First-principles data

Q: What does GGA-PBEsol give for Ni3GaN (Pm-3m)?
A: The V/N is 10.4 Å³/atom.

Task: estimate the r²SCAN result for tetragonal Pb2BiNbO6 (#123).
Answer: density of states within about 0.2 eV of the Fermi energy 0.208 states/eV per atom